DFT results

At the rev-vdW-DF2//r2SCAN+rVV10 level, the reaction O-[C3H9Si]* + Ru(EtCp)2 → O-Ru(EtCp)* + [C3H9Si]EtCp (Ru(EtCp)2 = bis(ethylcyclopentadienyl)ruthenium) at a full inhibitor layer of (dimethylamino)trimethylsilane (bound by SiMe3(NMe2) + H* → SiC3H9* + C2H7N; 2.5 per nm²), less one molecule per cell, on SiO2(101) (α-cristobalite, 4.9 single SiOH/nm²) (surface cell area 1.63 nm²) (remark: not checked against measurements; a higher saddle may lie on the way; from a constrained structure, not a true saddle) shows a transition-state energy (relative to the separated reactants) of 2.78 eV and an activation barrier (from the adsorbed state) of 3.52 eV.